First-principles data

## MgAs2, (001) slab, roughly 8 angstroms thick
DFT-r2SCAN results
electron affinity: 3.34 eV

## (101) Sc2Sb surface [No. 129], film thickness 14.7 Å
r²SCAN+SOC results
density of states within about 0.2 eV of the Fermi level: 1.149 states/eV per atom

## PbBiO2F [No. 11]
DFT-r2SCAN results
lattice constant a: 6.553 Å
lattice constant b: 3.854 Å
lattice constant c: 7.806 Å

## (110) VW2Cr3 surface [No. 123], film thickness 8.4 Å
DFT-PBEsol results
calculated band gap: 0.00 eV

## Co3Zn2Ge2 [R-3m], (0001) surface, 19.3 Å film
DFT-HSE06 results
calculated band gap: 0.00 eV

## ordered BeHg0.5Zn0.5Te1.25Se0.75 [No. 8]
DFT-r2SCAN results
hole mass (harmonic mean over directions): 0.320 m_e
energy of mixing from Be2HgZnTe4 and Be2HgZnSe4 in the P3m1 structure: 18.01 meV/atom

## V4Al5 [No. 139]
DFT-PBEsol results
density of states within about 0.4 eV of the Fermi level: 0.725 states/eV per atom

## La3Au2Si4 [No. 12]
DFT-PBEsol results
remark: without LO-TO splitting
highest zone-center phonon: 398 cm-1

## InGa2Al3P6 [P3m1], neutral P vacancy (next to 3 Al and 1 Ga), 48-atom cell
DFT-r2SCAN results
mean outward shift of the defect site's first shell of neighbours: -0.103 Å
largest shift of a host atom: 0.398 Å

## MnIr3Al2 [No. 123], neutral Mn vacancy defect, calculated in a cell of 24 atoms
DFT (LDA) results
density of states within about 0.4 eV of the Fermi level: 0.458 states/eV per atom
spin polarisation near the Fermi level: 19.81 %
net spin moment of the cell: 3.272 μB
largest spin moment on one atom: 3.307 μB

## Rb2NaIrBr6 [No. 164]
vdW-DF results
electron effective mass: 1.06 m_e

## orthorhombic cesium lead chloride [No. 62]
r²SCAN0 results
calculated band gap: 5.19 eV

## ordered HgS0.25Se0.5Te0.25 [No. 121], neutral antisite Se on the S sublattice, 32-atom supercell, elemental reference states
rev-vdW-DF2 results
formation energy: 0.17 eV

## Ti4GaS8 [F-43m], (001) surface, 14.8 Å film
DFT-PBEsol results
work function: 4.84 eV

## MnFeAl4 [No. 123]
SevenNet-l3i5 (machine-learned potential) results
remark: without LO-TO splitting
highest zone-center phonon: 382 cm-1

## TiCu2Al [No. 10], neutral antisite Ti on the Al sublattice, calculated in a cell of 36 atoms
DFT-PBEsol results
density of states within about 0.4 eV of the Fermi level: 0.829 states/eV per atom